Computed values

* tetragonal TaCr2Ga (space group P4/mmm, tetragonal): PET-OMat-S (machine-learned potential) heat of formation 0.00 eV per atom
* cubic TiFeRhGe (space group F-43m, cubic): mBEEF density of electronic states g(E) within roughly 0.2 eV on either side of the Fermi level 0.412 states/eV per atom, mean Fermi velocity ⟨vF⟩ 2.998 10⁵ m/s, spin polarisation in the vicinity of the Fermi level 92.82 %, largest atomic spin magnetic moment 1.338 μ_B
* orthorhombic Ga2B4N3As3 (space group Amm2, orthorhombic): r²SCAN+D3(BJ) volume per atom 15.0 Å^3/atom
* TaGeSb (space group P4/nmm): r2SCAN meta-GGA density of electronic states g(E) within roughly 0.2 eV on either side of the Fermi level 0.272 states/eV per atom
* tetragonal HfMn2Ga5 (space group I4/mmm, tetragonal), spins alternating (101) planes: DFT (PBEsol) volume per atom 14.8 Å^3/atom
* trigonal BaOsSbO6 (space group P312, trigonal): DFT (PBEsol) volume per atom 15.5 Å^3/atom
* rhombohedral V2WCr2 (space group R-3m, rhombohedral): LAK density of electronic states g(E) within roughly 0.2 eV on either side of the Fermi level 0.565 states/eV per atom
* trigonal Y3PdCd2 (space group P-3m1, trigonal): MACE-MPA-0 (machine-learned potential) shear modulus (VRH average) 28.01 GPa, isotropic Young's modulus in the Voigt–Reuss–Hill (VRH) scheme 73.29 GPa, second-order elastic constant C11 104.0 GPa, second-order elastic constant C12 50.87 GPa, second-order elastic constant C13 37.34 GPa, second-order elastic constant C33 114.3 GPa
* tetragonal MgScAlTe4 (space group I-4, tetragonal): r2SCAN meta-GGA directional harmonic mean hole mass ⟨1/mh*⟩⁻¹ 0.995 m0
* Ti5NbNi6 (space group Immm): DFT (PBEsol) (remark: without LO-TO splitting) maximum zone-center phonon frequency (no LO-TO splitting) 306 cm^-1
* orthorhombic Ru2NiSn3 (space group Cmmm, orthorhombic): r2SCAN meta-GGA heat of formation -0.11 eV per atom
* orthorhombic calcium magnesium oxide (CaMgO2) (space group Pmmn, orthorhombic): HSE06+BSE lowest direct exciton binding energy 0.677 eV, real part of the complex refractive index at 589 nm with excitonic effects 1.913
* tetragonal gadolinium niobate (GdNbO4) (space group I4_1/a, tetragonal), +1.2% biaxial strain in the (001) plane: DFT (PBEsol) largest atomic spin magnetic moment 6.785 μ_B, E_strained − E_unstrained 3.140 meV atom⁻¹, ⟨σ∥⟩ (tension positive) 3.595 GPa
* monoclinic Y4CoPtPd (space group P2/m, monoclinic): r2SCAN meta-GGA mean Pt-site bond distance (CN = 11) 3.100 angstrom
* Ta4AlW5 (space group P4/mmm), -1.2% biaxial strain in the (100) plane: EAM (force field) E_strained − E_unstrained 4.702 meV atom⁻¹, ⟨σ∥⟩ (tension positive) -3.740 GPa
* RbKCu4Cl4I2 (space group Pm), +4.5% biaxial strain in the (100) plane, other dimensions held: PET-OMat-S (machine-learned potential) E_strained − E_unstrained 8.917 meV atom⁻¹, ⟨σ∥⟩ (tension positive) 0.983 GPa